Calculated properties

crystal, symmetry, functional, ΔH_f [eV/atom]
Ca₂N₂Se, C2/c, PBEsol, -1.11
CdS₄Se₂Zn₅, P3m1, PBEsol, -0.73